HSE06@PBE run on 2H-AgGaO₂, (0001)-plane biaxial strain: -3.6% finished: calculated smallest direct gap = 3.138 eV; vs measured: unstrained AgGaO2 (β, Pna21): band gap = 2.1 eV
PBE+D3(BJ) run on tetragonal ordered Mg₀.₅Cd₀.₅Te [#122] finished: energy relative to the R3m structure = 0.22 meV/atom
MACE-MPA-0 (machine-learned potential) run on monoclinic ordered CoGe₀.₅Si₀.₅ [#14] finished: volume = 12.5 Å³ per atom
MACE-MPA-0+D3(BJ) (machine-learned potential) run on trigonal Sr₃ZrTi₂O₉ [#164] finished: shear modulus (Hill average) = 100.5 GPa, Young's modulus (Hill average) = 251.9 GPa, elastic constant C11 = 304.3 GPa, elastic constant C12 = 104.1 GPa, elastic constant C13 = 108.4 GPa, elastic constant C33 = 277.4 GPa